* Ga vacancy near the interface of Al2O3 on GaN(0001), 6.1 Å into the GaN from interface 1, the Ga face, (0001), of GaN against Al2O3, at a site bonded to 4 N: r²SCAN (remark: one site in one model; one charge is only metastable; the defect moves or rebonds away from this site; not converged with the cell's size; the same calculation in HSE06 missed its lab check) transition level above valence band of GaN (+4/+3) -0.34 eV
* N dangling bond (backed by three Ga) with S in place of the N near the interface of SiO2 on the polar faces of GaN, 1.0 Å into the GaN from interface 2, the N face, (000-1), of GaN against SiO2: HISS (remark: one site in one model; the defect moves or rebonds away from this site; the same calculation in HSE06 missed its lab check) transition level above valence band of GaN (+2/+1) 0.10 eV